Relaxed structures from a DFT study of Cl substituting for Ir at the coincidence interface of IrAl(110) with O-terminated α-quartz SiO2(0001)

They can include metastable forms and reference structures, such as a clean host or a free molecule. Learned potentials proposed many of the starting structures, and made any amorphous part.

A slab (Al63Ir63O72Si30), relaxed in r2SCAN with the first 38 atoms held:
228
Lattice="0 8.4671 0 -14.9678 0 0 0 0 37.18" pbc="T T F"
Si -12.215 1.579 15.008
Si -9.733 5.807 15.061
Si -14.733 5.739 15.227
Si -7.29 1.727 15.259
Si -2.18 1.705 15.303
Si -4.706 5.992 15.285
O -13.592 0.952 15.493
O -0.994 4.904 15.822
O -10.976 5.304 15.922
O -5.91 1.82 16.134
O -8.476 5.984 16.102
O -3.346 6.146 16.165
O -8.473 1.477 16.342
O -11.264 1.665 16.34
O -3.3 1.253 16.43
O -0.937 1.65 16.403
O -5.817 5.534 16.43
O -13.713 5.913 16.502
Al -14.182 0.908 17.114
Al -2.096 5.154 17.146
Al -4.886 0.878 17.309
Al -7.585 5.045 17.321
Al -10.785 0.637 17.728
Al -10.874 5.057 17.655
Al -1.925 0.715 17.847
Al -7.863 0.76 17.882
Al -13.788 4.834 17.921
Ir -12.205 2.905 18.034
Al -4.857 4.988 17.969
Ir -9.213 7.127 18.039
Ir -6.293 2.949 18.109
Ir -0.476 2.998 18.096
Ir -9.199 3.079 18.081
Ir -3.297 3.081 18.127
Ir -3.395 7.19 18.108
Ir -12.468 7.272 18.088
Ir -6.241 7.305 18.103
Ir -0.278 7.27 18.103
O -8.784 2.973 6.512
O -11.352 7.25 6.539
O -6.068 7.252 6.507
O -13.94 2.916 6.643
O -3.562 3.073 6.627
O -1.344 7.324 6.619
O -4.603 2.25 7.548
O -7.074 6.504 7.526
O -12.174 6.41 7.647
O -2.259 6.452 7.623
O -9.66 2.238 7.652
O -14.81 2.133 7.753
Si -8.688 3.485 8.043
Si -11.265 7.683 8.095
Si -6.128 7.718 8.053
Si -13.861 3.382 8.19
Si -3.712 3.448 8.192
Si -1.346 7.671 8.198
O -6.767 0.637 8.502
O -9.307 4.87 8.516
O -11.973 0.528 8.652
O -14.521 4.74 8.696
O -4.416 4.79 8.687
O -2.05 0.507 8.784
O -7.416 3.151 8.979
O -9.954 7.38 8.991
O -12.585 3.052 9.118
O -4.961 7.347 9.105
O -0.109 7.289 9.158
O -2.58 3.052 9.273
Si -6.922 1.76 9.642
Si -9.427 6.001 9.656
Si -12.032 1.679 9.777
Si -14.523 5.912 9.802
Si -4.469 5.965 9.783
Si -2.072 1.653 9.912
O -10.564 1.951 10.393
O -5.517 2.028 10.405
O -13.038 6.184 10.369
O -3.012 6.207 10.443
O -7.994 6.26 10.368
O -0.61 1.884 10.551
O -8.014 1.249 10.714
O -10.498 5.494 10.755
O -13.054 1.202 10.943
O -0.547 5.468 11.014
O -5.508 5.553 10.954
O -3.106 1.203 11.082
Si -9.445 1.413 11.431
Si -11.936 5.698 11.454
Si -7.003 5.727 11.534
Si -4.59 1.52 11.633
Si -2.015 5.739 11.629
Si -14.475 1.466 11.661
O -9.861 8.438 12.018
O -12.392 4.292 12.091
O -7.499 4.297 12.092
O -5.233 0.206 12.31
O -2.58 4.403 12.342
O -14.944 0.129 12.436
O -9.312 2.476 12.638
O -11.838 6.822 12.607
O -14.355 2.672 12.727
O -1.958 6.903 12.744
O -4.506 2.665 12.773
O -6.985 6.782 12.764
Si -10.817 7.914 13.216
Si -8.435 3.673 13.255
Si -13.299 3.752 13.312
Si -6.14 7.971 13.447
Si -3.546 3.759 13.459
Si -0.987 7.942 13.508
O -11.605 0.706 13.804
O -9.403 4.804 13.839
O -14.095 4.983 13.962
O -7.147 0.54 14.161
O -1.944 0.604 14.171
O -4.498 4.86 14.161
O -12.371 3.078 14.431
O -9.951 7.266 14.4
O -7.511 3.116 14.464
O -2.626 3.065 14.601
O -5.147 7.372 14.59
O -0.203 7.2 14.694
Ir -9.324 0.697 20.041
Al -13.795 2.797 19.979
Al -10.785 2.824 20.021
Ir -12.31 4.933 20.047
Al -10.812 7.045 19.96
Al -1.827 7.048 20.034
Ir -12.294 0.705 20.068
Ir -6.327 0.72 20.105
Ir -3.338 0.711 20.085
Ir -0.356 0.745 20.088
Al -7.805 2.837 20.065
Al -4.821 2.814 20.086
Al -1.854 2.846 20.12
Ir -9.323 4.949 20.079
Ir -0.335 4.939 20.079
Ir -6.331 4.951 20.091
Ir -3.325 4.965 20.142
Al -7.808 7.04 20.059
Al -13.828 7.07 20.1
Al -4.829 7.071 20.115
Al -13.806 0.721 22.124
Al -10.828 0.708 22.11
Al -7.821 0.708 22.131
Al -1.845 0.718 22.14
Al -13.82 4.941 22.119
Al -10.794 4.946 22.127
Al -4.828 0.714 22.162
Ir -12.312 2.832 22.158
Ir -9.315 2.811 22.171
Ir -6.321 2.835 22.199
Ir -3.341 2.828 22.224
Ir -0.339 2.826 22.199
Al -7.823 4.947 22.164
Al -4.838 4.948 22.175
Al -1.837 4.95 22.187
Ir -12.304 7.043 22.161
Ir -6.329 7.046 22.203
Ir -9.325 7.064 22.175
Ir -3.329 7.058 22.224
Ir -0.351 7.069 22.186
Ir -12.307 0.701 24.238
Ir -9.335 0.702 24.249
Ir -6.334 0.701 24.239
Ir -12.304 4.937 24.245
Ir -3.335 0.694 24.285
Ir -0.343 0.708 24.26
Al -13.81 2.825 24.281
Al -10.818 2.827 24.263
Al -7.804 2.828 24.285
Al -1.863 2.824 24.342
Ir -9.309 4.933 24.279
Ir -6.315 4.929 24.317
Ir -3.349 4.939 24.324
Ir -0.334 4.94 24.269
Al -7.814 7.046 24.297
Al -4.84 7.047 24.329
Al -13.815 7.058 24.262
Al -10.82 7.05 24.278
Al -1.834 7.056 24.336
Al -4.813 2.83 24.351
Al -13.801 0.722 26.338
Al -7.852 0.685 26.328
Ir -12.288 2.818 26.336
Ir -9.308 2.815 26.343
Ir -12.328 7.068 26.348
Al -10.833 0.709 26.391
Al -4.829 0.691 26.393
Al -1.818 0.704 26.403
Ir -6.324 2.767 26.362
Ir -0.332 2.828 26.369
Al -13.786 4.934 26.365
Al -10.783 4.94 26.389
Al -1.841 4.937 26.384
Ir -6.334 7.024 26.397
Ir -9.333 7.062 26.36
Ir -3.358 7.065 26.4
Ir -0.296 7.061 26.376
Ir -3.325 2.794 26.464
Al -7.755 4.931 26.503
Al -4.913 4.886 26.698
Ir -6.394 0.715 28.327
Ir -9.386 0.738 28.44
Ir -0.281 0.698 28.402
Ir -12.303 4.853 28.393
Ir -0.268 5.009 28.378
Ir -3.335 0.721 28.464
Ir -12.33 0.836 28.451
Ir -9.244 4.955 28.452
Ir -3.165 5.049 28.462
Al -10.944 6.993 28.539
Al -13.859 2.844 28.608
Al -7.884 2.787 28.583
Al -10.78 2.916 28.567
Al -1.759 7.103 28.595
Al -7.959 7.155 28.567
Al -4.753 7.004 28.703
Ir -13.722 7.108 28.814
Ir -1.625 2.894 28.905
Ir -5.413 3.225 28.91
Al -6.791 5.031 29.645
Al -10.865 0.704 30.335
Al -5.046 1.067 30.31
Al -3.481 3.378 30.295
Al -1.757 1.02 30.363
Al -13.735 5.311 30.355
Ir -6.408 7.344 30.392

A slab (Al63ClIr62O72Si30), relaxed in r2SCAN with the first 38 atoms held:
228
Lattice="0 8.4671 0 -14.9678 0 0 0 0 37.18" pbc="T T F"
Si -12.215 1.579 15.008
Si -9.733 5.807 15.061
Si -14.733 5.739 15.227
Si -7.29 1.727 15.259
Si -2.18 1.705 15.303
Si -4.706 5.992 15.285
O -13.592 0.952 15.493
O -0.994 4.904 15.822
O -10.976 5.304 15.922
O -5.91 1.82 16.134
O -8.476 5.984 16.102
O -3.346 6.146 16.165
O -8.473 1.477 16.342
O -11.264 1.665 16.34
O -3.3 1.253 16.43
O -0.937 1.65 16.403
O -5.817 5.534 16.43
O -13.713 5.913 16.502
Al -14.182 0.908 17.114
Al -2.096 5.154 17.146
Al -4.886 0.878 17.309
Al -7.585 5.045 17.321
Al -10.785 0.637 17.728
Al -10.874 5.057 17.655
Al -1.925 0.715 17.847
Al -7.863 0.76 17.882
Al -13.788 4.834 17.921
Ir -12.205 2.905 18.034
Al -4.857 4.988 17.969
Ir -9.213 7.127 18.039
Ir -6.293 2.949 18.109
Ir -0.476 2.998 18.096
Ir -9.199 3.079 18.081
Ir -3.297 3.081 18.127
Ir -3.395 7.19 18.108
Ir -12.468 7.272 18.088
Ir -6.241 7.305 18.103
Ir -0.278 7.27 18.103
O -8.783 2.973 6.511
O -11.352 7.25 6.539
O -6.068 7.251 6.506
O -13.94 2.916 6.643
O -3.561 3.073 6.627
O -1.344 7.324 6.618
O -4.602 2.25 7.547
O -7.073 6.504 7.526
O -12.173 6.41 7.648
O -2.258 6.452 7.623
O -9.659 2.238 7.652
O -14.81 2.132 7.754
Si -8.687 3.485 8.042
Si -11.264 7.683 8.095
Si -6.127 7.718 8.053
Si -13.861 3.381 8.19
Si -3.711 3.448 8.192
Si -1.346 7.671 8.198
O -6.766 0.637 8.501
O -9.306 4.87 8.515
O -11.972 0.528 8.651
O -14.52 4.74 8.696
O -4.415 4.79 8.686
O -2.049 0.507 8.784
O -7.415 3.151 8.979
O -9.954 7.381 8.99
O -12.584 3.053 9.118
O -4.96 7.347 9.104
O -0.108 7.289 9.157
O -2.58 3.051 9.273
Si -6.921 1.76 9.642
Si -9.426 6.001 9.655
Si -12.031 1.679 9.776
Si -14.523 5.912 9.802
Si -4.468 5.965 9.783
Si -2.072 1.652 9.912
O -10.564 1.951 10.392
O -5.516 2.027 10.405
O -13.037 6.183 10.368
O -3.012 6.207 10.443
O -7.994 6.26 10.367
O -0.61 1.883 10.55
O -8.013 1.249 10.713
O -10.498 5.494 10.755
O -13.053 1.203 10.943
O -0.546 5.468 11.014
O -5.508 5.553 10.953
O -3.106 1.203 11.082
Si -9.444 1.413 11.431
Si -11.936 5.699 11.453
Si -7.003 5.727 11.533
Si -4.59 1.521 11.633
Si -2.014 5.74 11.629
Si -14.475 1.466 11.661
O -9.86 8.439 12.018
O -12.391 4.293 12.091
O -7.498 4.297 12.092
O -5.232 0.207 12.311
O -2.579 4.405 12.344
O -14.942 0.13 12.436
O -9.311 2.477 12.637
O -11.837 6.823 12.606
O -14.355 2.673 12.726
O -1.957 6.905 12.743
O -4.506 2.666 12.772
O -6.984 6.783 12.764
Si -10.816 7.914 13.216
Si -8.434 3.673 13.255
Si -13.298 3.753 13.312
Si -6.139 7.972 13.446
Si -3.546 3.759 13.459
Si -0.986 7.942 13.507
O -11.605 0.706 13.804
O -9.402 4.804 13.839
O -14.095 4.983 13.963
O -7.146 0.54 14.161
O -1.943 0.604 14.17
O -4.498 4.86 14.161
O -12.371 3.077 14.431
O -9.95 7.266 14.4
O -7.51 3.116 14.464
O -2.626 3.065 14.601
O -5.148 7.372 14.591
O -0.203 7.199 14.694
Ir -9.325 0.695 20.047
Al -13.787 2.794 19.976
Al -10.785 2.822 20.024
Ir -12.309 4.931 20.049
Al -10.814 7.044 19.96
Al -1.824 7.046 20.03
Ir -12.287 0.703 20.072
Ir -6.333 0.718 20.112
Ir -3.34 0.709 20.082
Ir -0.351 0.743 20.086
Al -7.812 2.833 20.066
Al -4.823 2.81 20.085
Al -1.852 2.844 20.114
Ir -9.325 4.947 20.082
Ir -6.334 4.945 20.099
Ir -0.327 4.937 20.076
Ir -3.325 4.965 20.135
Al -7.812 7.039 20.058
Al -13.822 7.07 20.098
Al -4.831 7.071 20.113
Al -13.791 0.719 22.122
Al -10.827 0.707 22.128
Al -7.831 0.707 22.144
Al -1.84 0.714 22.131
Al -13.816 4.938 22.124
Al -10.802 4.943 22.13
Al -4.83 0.711 22.163
Ir -12.308 2.831 22.163
Ir -9.318 2.807 22.184
Ir -6.331 2.825 22.215
Ir -3.339 2.828 22.207
Ir -0.329 2.82 22.192
Al -7.839 4.945 22.161
Al -4.834 4.946 22.164
Al -1.821 4.948 22.166
Ir -12.303 7.04 22.165
Ir -9.328 7.065 22.18
Ir -6.334 7.051 22.209
Ir -3.327 7.055 22.212
Ir -0.343 7.067 22.18
Ir -12.308 0.698 24.251
Ir -9.325 0.702 24.283
Ir -6.34 0.693 24.282
Ir -3.33 0.692 24.261
Ir -0.323 0.694 24.25
Al -13.807 2.825 24.285
Al -10.824 2.82 24.281
Al -7.82 2.826 24.314
Al -4.824 2.821 24.314
Al -1.83 2.818 24.295
Ir -12.313 4.937 24.261
Ir -9.325 4.931 24.281
Ir -6.324 4.942 24.305
Ir -3.325 4.928 24.297
Ir -0.336 4.947 24.279
Al -7.837 7.05 24.298
Al -4.822 7.047 24.312
Al -13.801 7.054 24.27
Al -10.817 7.056 24.284
Al -1.832 7.053 24.311
Ir -0.325 2.797 26.346
Ir -12.314 7.082 26.348
Al -13.806 0.708 26.409
Al -10.828 0.707 26.437
Al -7.83 0.709 26.428
Al -4.858 0.693 26.372
Al -1.784 0.687 26.366
Ir -12.315 2.797 26.35
Ir -9.332 2.826 26.378
Ir -6.328 2.822 26.381
Ir -3.317 2.75 26.377
Al -13.809 4.933 26.406
Al -10.86 4.94 26.41
Al -7.827 4.935 26.446
Al -4.783 4.919 26.445
Al -1.841 4.925 26.444
Ir -6.345 7.047 26.393
Ir -9.33 7.052 26.375
Ir -3.327 7.064 26.373
Ir -0.303 7.067 26.363
Ir -3.313 0.644 28.37
Ir -12.364 4.952 28.415
Ir -0.321 4.98 28.41
Ir -12.312 0.724 28.5
Ir -9.371 0.721 28.493
Ir -6.251 0.732 28.472
Ir -0.366 0.724 28.466
Ir -9.335 4.952 28.483
Ir -6.324 4.972 28.504
Ir -3.323 5.176 28.521
Al -13.858 2.827 28.647
Al -7.804 2.758 28.555
Al -10.858 2.897 28.576
Al -10.861 7.007 28.573
Al -4.898 7.091 28.632
Al -1.721 7.082 28.612
Al -7.836 7.17 28.576
Al -13.801 7.091 28.692
Ir -4.655 2.928 28.796
Ir -1.934 2.937 28.775
Al -10.827 0.702 30.427
Al -4.731 1.138 30.428
Al -1.87 1.144 30.422
Al -7.861 4.968 30.362
Al -3.274 3.628 30.669
Cl -10.806 0.701 32.526

A slab (Al63Ir63O72Si30), relaxed in r2SCAN with the first 38 atoms held:
228
Lattice="0 8.4671 0 -14.9678 0 0 0 0 37.18" pbc="T T F"
Si -12.215 1.579 15.008
Si -9.733 5.807 15.061
Si -14.733 5.739 15.227
Si -7.29 1.727 15.259
Si -2.18 1.705 15.303
Si -4.706 5.992 15.285
O -13.592 0.952 15.493
O -0.994 4.904 15.822
O -10.976 5.304 15.922
O -5.91 1.82 16.134
O -8.476 5.984 16.102
O -3.346 6.146 16.165
O -8.473 1.477 16.342
O -11.264 1.665 16.34
O -3.3 1.253 16.43
O -0.937 1.65 16.403
O -5.817 5.534 16.43
O -13.713 5.913 16.502
Al -14.182 0.908 17.114
Al -2.096 5.154 17.146
Al -4.886 0.878 17.309
Al -7.585 5.045 17.321
Al -10.785 0.637 17.728
Al -10.874 5.057 17.655
Al -1.925 0.715 17.847
Al -7.863 0.76 17.882
Al -13.788 4.834 17.921
Ir -12.205 2.905 18.034
Al -4.857 4.988 17.969
Ir -9.213 7.127 18.039
Ir -6.293 2.949 18.109
Ir -0.476 2.998 18.096
Ir -9.199 3.079 18.081
Ir -3.297 3.081 18.127
Ir -3.395 7.19 18.108
Ir -12.468 7.272 18.088
Ir -6.241 7.305 18.103
Ir -0.278 7.27 18.103
O -8.781 2.972 6.504
O -11.35 7.249 6.532
O -6.066 7.248 6.498
O -13.935 2.913 6.635
O -3.557 3.071 6.62
O -1.34 7.322 6.61
O -4.599 2.245 7.538
O -7.07 6.498 7.518
O -9.657 2.234 7.642
O -12.171 6.406 7.637
O -2.255 6.449 7.612
O -14.805 2.128 7.744
Si -8.685 3.48 8.036
Si -6.124 7.712 8.045
Si -11.263 7.678 8.088
Si -13.857 3.377 8.183
Si -3.709 3.443 8.186
Si -1.343 7.666 8.19
O -6.763 0.63 8.496
O -9.305 4.864 8.513
O -11.972 0.522 8.647
O -14.518 4.734 8.691
O -4.414 4.782 8.683
O -2.047 0.501 8.778
O -7.412 3.145 8.97
O -9.951 7.376 8.982
O -12.58 3.048 9.11
O -4.955 7.342 9.095
O -0.103 7.284 9.146
O -2.577 3.045 9.266
Si -6.918 1.755 9.635
Si -9.423 5.998 9.65
Si -12.028 1.675 9.77
Si -14.518 5.908 9.794
Si -4.465 5.96 9.777
Si -2.069 1.647 9.906
O -10.559 1.946 10.384
O -5.513 2.022 10.397
O -13.032 6.178 10.359
O -3.008 6.199 10.435
O -7.99 6.257 10.359
O -0.606 1.876 10.544
O -8.01 1.245 10.707
O -10.493 5.495 10.752
O -13.049 1.203 10.939
O -5.505 5.554 10.949
O -0.541 5.469 11.008
O -3.103 1.199 11.076
Si -9.441 1.414 11.425
Si -11.932 5.701 11.449
Si -6.999 5.729 11.528
Si -4.586 1.523 11.627
Si -2.008 5.743 11.623
Si -14.47 1.469 11.658
O -9.856 8.442 12.018
O -12.384 4.297 12.092
O -7.493 4.302 12.093
O -5.225 0.215 12.317
O -14.931 0.136 12.443
O -2.567 4.413 12.351
O -9.309 2.482 12.627
O -11.838 6.83 12.596
O -14.353 2.682 12.715
O -1.952 6.918 12.727
O -4.501 2.678 12.756
O -6.982 6.791 12.753
Si -10.815 7.916 13.213
Si -8.432 3.675 13.252
Si -13.296 3.756 13.309
Si -6.138 7.975 13.445
Si -3.542 3.763 13.456
Si -0.983 7.946 13.505
O -11.603 0.706 13.805
O -9.401 4.801 13.841
O -14.094 4.983 13.963
O -7.147 0.538 14.163
O -1.943 0.604 14.171
O -4.497 4.86 14.162
O -12.373 3.076 14.429
O -9.952 7.264 14.396
O -7.509 3.114 14.461
O -2.628 3.063 14.599
O -5.149 7.371 14.589
O -0.206 7.197 14.692
Ir -9.325 0.697 20.047
Al -13.788 2.795 19.975
Al -10.785 2.824 20.023
Ir -12.309 4.933 20.048
Al -10.814 7.045 19.96
Al -1.824 7.048 20.03
Ir -12.287 0.704 20.072
Ir -6.333 0.72 20.111
Ir -3.34 0.711 20.081
Ir -0.351 0.745 20.086
Al -7.811 2.835 20.066
Al -4.823 2.811 20.085
Al -1.852 2.845 20.114
Ir -9.325 4.949 20.08
Ir -6.334 4.947 20.099
Ir -0.328 4.939 20.076
Ir -3.325 4.967 20.134
Al -7.811 7.041 20.058
Al -13.822 7.071 20.098
Al -4.831 7.073 20.113
Al -13.792 0.721 22.123
Al -10.827 0.709 22.128
Al -7.831 0.71 22.144
Al -1.84 0.716 22.131
Al -13.817 4.941 22.124
Al -10.802 4.945 22.129
Al -4.831 0.713 22.163
Ir -12.309 2.834 22.163
Ir -9.318 2.809 22.182
Ir -6.332 2.827 22.214
Ir -3.339 2.83 22.207
Ir -0.328 2.822 22.191
Al -7.839 4.947 22.16
Al -4.834 4.948 22.164
Al -1.822 4.95 22.166
Ir -12.303 7.042 22.166
Ir -9.328 7.067 22.178
Ir -6.334 7.054 22.208
Ir -3.327 7.057 22.211
Ir -0.343 7.07 22.18
Ir -12.308 0.701 24.253
Ir -9.326 0.706 24.282
Ir -6.341 0.695 24.282
Ir -3.33 0.694 24.261
Ir -0.322 0.696 24.251
Al -13.808 2.828 24.285
Al -10.824 2.822 24.281
Al -7.821 2.829 24.314
Al -4.824 2.823 24.314
Al -1.83 2.82 24.295
Ir -12.314 4.939 24.258
Ir -9.326 4.933 24.276
Ir -6.325 4.945 24.304
Ir -3.326 4.931 24.296
Ir -0.335 4.949 24.277
Al -4.823 7.049 24.312
Al -13.8 7.057 24.271
Al -10.817 7.058 24.284
Al -7.838 7.052 24.298
Al -1.832 7.055 24.311
Ir -0.325 2.8 26.344
Ir -12.312 7.075 26.348
Al -13.797 0.711 26.409
Al -10.832 0.709 26.434
Al -7.834 0.712 26.427
Al -4.858 0.695 26.372
Al -1.783 0.69 26.366
Ir -12.313 2.808 26.351
Ir -9.335 2.834 26.374
Ir -6.329 2.825 26.38
Ir -3.318 2.753 26.377
Al -13.811 4.936 26.406
Al -10.857 4.943 26.408
Al -7.827 4.938 26.445
Al -4.786 4.922 26.447
Al -1.841 4.928 26.44
Ir -9.332 7.049 26.37
Ir -6.346 7.05 26.392
Ir -3.327 7.066 26.372
Ir -0.302 7.07 26.361
Ir -3.312 0.645 28.369
Ir -12.359 4.953 28.414
Ir -0.324 4.982 28.407
Ir -12.314 0.725 28.483
Ir -9.379 0.724 28.474
Ir -6.252 0.735 28.468
Ir -0.358 0.727 28.461
Ir -9.34 4.955 28.48
Ir -6.329 4.974 28.507
Ir -3.321 5.177 28.519
Al -13.86 2.832 28.648
Al -7.81 2.758 28.554
Al -10.853 2.891 28.597
Al -10.858 7.02 28.594
Al -4.9 7.092 28.63
Al -1.72 7.086 28.609
Al -7.841 7.175 28.574
Al -13.805 7.091 28.693
Ir -4.655 2.929 28.797
Ir -1.932 2.938 28.773
Al -4.731 1.138 30.425
Al -1.862 1.147 30.419
Al -7.875 4.97 30.361
Al -10.744 0.707 30.524
Al -3.271 3.631 30.666
Ir -11.091 0.694 32.718

A slab (Al63ClIr62O72Si30), relaxed in r2SCAN with the first 38 atoms held:
228
Lattice="0 8.4671 0 -14.9678 0 0 0 0 37.18" pbc="T T F"
Si -12.215 1.579 15.008
Si -9.733 5.807 15.061
Si -14.733 5.739 15.227
Si -7.29 1.727 15.259
Si -2.18 1.705 15.303
Si -4.706 5.992 15.285
O -13.592 0.952 15.493
O -0.994 4.904 15.822
O -10.976 5.304 15.922
O -5.91 1.82 16.134
O -8.476 5.984 16.102
O -3.346 6.146 16.165
O -8.473 1.477 16.342
O -11.264 1.665 16.34
O -3.3 1.253 16.43
O -0.937 1.65 16.403
O -5.817 5.534 16.43
O -13.713 5.913 16.502
Al -14.182 0.908 17.114
Al -2.096 5.154 17.146
Al -4.886 0.878 17.309
Al -7.585 5.045 17.321
Al -10.785 0.637 17.728
Al -10.874 5.057 17.655
Al -1.925 0.715 17.847
Al -7.863 0.76 17.882
Al -13.788 4.834 17.921
Ir -12.205 2.905 18.034
Al -4.857 4.988 17.969
Ir -9.213 7.127 18.039
Ir -6.293 2.949 18.109
Ir -0.476 2.998 18.096
Ir -9.199 3.079 18.081
Ir -3.297 3.081 18.127
Ir -3.395 7.19 18.108
Ir -12.468 7.272 18.088
Ir -6.241 7.305 18.103
Ir -0.278 7.27 18.103
O -8.784 2.974 6.512
O -11.352 7.251 6.54
O -6.068 7.254 6.506
O -13.94 2.916 6.644
O -3.562 3.073 6.628
O -1.345 7.323 6.62
O -4.602 2.249 7.549
O -7.073 6.505 7.525
O -12.173 6.41 7.648
O -2.258 6.451 7.624
O -9.66 2.239 7.653
O -14.81 2.133 7.754
Si -8.688 3.485 8.043
Si -11.264 7.683 8.096
Si -6.127 7.718 8.053
Si -13.86 3.382 8.191
Si -3.712 3.448 8.193
Si -1.347 7.67 8.199
O -6.767 0.636 8.503
O -9.305 4.871 8.516
O -11.973 0.528 8.653
O -14.52 4.74 8.697
O -4.416 4.789 8.687
O -2.05 0.507 8.784
O -7.415 3.151 8.979
O -9.953 7.381 8.991
O -12.584 3.053 9.118
O -4.961 7.347 9.105
O -0.109 7.289 9.158
O -2.58 3.051 9.274
Si -6.921 1.76 9.643
Si -9.426 6.001 9.656
Si -12.031 1.679 9.777
Si -14.523 5.912 9.803
Si -4.469 5.964 9.784
Si -2.072 1.652 9.912
O -10.564 1.951 10.394
O -5.516 2.028 10.405
O -13.038 6.184 10.369
O -3.013 6.207 10.444
O -7.994 6.26 10.368
O -0.61 1.882 10.551
O -8.013 1.25 10.715
O -10.498 5.495 10.755
O -13.053 1.204 10.944
O -0.547 5.468 11.014
O -5.508 5.553 10.954
O -3.106 1.202 11.082
Si -9.444 1.414 11.432
Si -11.936 5.699 11.454
Si -7.003 5.727 11.534
Si -4.59 1.521 11.633
Si -2.014 5.74 11.629
Si -14.475 1.467 11.662
O -9.86 8.439 12.018
O -12.391 4.292 12.091
O -7.499 4.297 12.092
O -5.233 0.207 12.31
O -2.579 4.405 12.344
O -14.942 0.129 12.437
O -9.312 2.476 12.639
O -11.837 6.823 12.606
O -14.355 2.674 12.727
O -1.957 6.905 12.743
O -4.506 2.666 12.773
O -6.984 6.782 12.765
Si -10.816 7.914 13.217
Si -8.434 3.673 13.255
Si -13.299 3.753 13.312
Si -6.14 7.971 13.447
Si -3.546 3.759 13.459
Si -0.986 7.942 13.508
O -11.605 0.706 13.804
O -9.402 4.804 13.839
O -14.095 4.983 13.962
O -7.146 0.54 14.161
O -1.943 0.605 14.17
O -4.499 4.86 14.161
O -12.371 3.077 14.431
O -9.95 7.266 14.4
O -7.51 3.116 14.464
O -2.626 3.065 14.602
O -5.147 7.372 14.591
O -0.203 7.199 14.694
Al -13.786 2.793 19.977
Al -10.791 2.82 20.026
Al -10.819 7.046 19.962
Al -1.818 7.048 20.032
Ir -12.29 0.705 20.078
Ir -9.331 0.694 20.051
Ir -6.338 0.717 20.11
Ir -3.334 0.707 20.081
Ir -0.344 0.743 20.093
Al -7.817 2.832 20.064
Al -4.823 2.808 20.08
Al -1.846 2.842 20.113
Ir -12.311 4.931 20.051
Ir -9.333 4.947 20.08
Ir -6.338 4.945 20.094
Ir -0.325 4.937 20.078
Ir -3.32 4.966 20.131
Al -7.817 7.039 20.059
Al -13.82 7.071 20.101
Al -4.83 7.071 20.111
Al -13.788 0.714 22.148
Al -10.839 0.705 22.145
Al -7.845 0.706 22.145
Al -4.83 0.71 22.149
Al -1.823 0.712 22.138
Al -13.814 4.941 22.128
Al -10.812 4.944 22.129
Ir -12.315 2.823 22.173
Ir -9.326 2.808 22.183
Ir -6.337 2.825 22.203
Ir -3.336 2.828 22.195
Ir -0.321 2.819 22.198
Al -7.845 4.947 22.153
Al -4.835 4.948 22.151
Al -1.813 4.95 22.164
Ir -12.305 7.048 22.173
Ir -9.339 7.063 22.184
Ir -6.34 7.052 22.203
Ir -3.32 7.055 22.205
Ir -0.336 7.067 22.19
Ir -3.328 0.694 24.239
Ir -12.309 0.688 24.298
Ir -9.34 0.702 24.293
Ir -6.343 0.693 24.263
Ir -0.315 0.693 24.282
Al -13.799 2.814 24.31
Al -10.841 2.812 24.282
Al -7.826 2.823 24.296
Al -4.822 2.826 24.282
Al -1.821 2.817 24.277
Ir -12.315 4.937 24.25
Ir -9.33 4.933 24.276
Ir -6.331 4.943 24.289
Ir -3.327 4.933 24.276
Ir -0.328 4.944 24.282
Al -4.818 7.046 24.287
Al -13.793 7.058 24.297
Al -10.841 7.058 24.309
Al -7.856 7.054 24.294
Al -1.816 7.054 24.316
Al -4.832 0.697 26.312
Ir -3.315 2.757 26.339
Ir -0.348 2.809 26.347
Al -7.827 0.713 26.392
Al -1.815 0.686 26.363
Ir -12.299 2.759 26.377
Ir -9.336 2.826 26.357
Ir -6.311 2.828 26.358
Al -13.792 4.916 26.419
Al -10.851 4.932 26.382
Al -7.842 4.944 26.422
Al -4.783 4.921 26.423
Al -1.862 4.934 26.41
Ir -12.319 7.044 26.434
Ir -9.343 7.065 26.384
Ir -6.339 7.054 26.367
Ir -3.334 7.067 26.357
Ir -0.282 7.075 26.405
Al -13.727 0.689 26.588
Al -10.884 0.688 26.587
Ir -3.4 0.642 28.387
Ir -6.225 0.747 28.43
Ir -0.461 0.784 28.447
Al -7.795 2.86 28.445
Ir -0.351 4.952 28.413
Ir -9.191 0.743 28.483
Al -13.912 2.787 28.52
Ir -12.305 4.759 28.462
Ir -9.371 4.989 28.479
Ir -6.331 4.985 28.489
Ir -3.337 5.204 28.512
Al -7.83 7.089 28.491
Al -10.749 2.769 28.589
Al -4.901 7.094 28.608
Al -1.701 7.099 28.634
Ir -4.66 2.949 28.746
Al -10.937 7.112 28.693
Ir -2.006 2.939 28.757
Ir -13.805 7.187 28.788
Al -13.792 5.284 30.312
Cl -12.191 8.219 30.318
Al -7.69 0.782 30.431
Al -1.987 1.165 30.42
Al -7.89 4.944 30.351
Al -4.855 1.277 30.52
Al -3.341 3.667 30.665
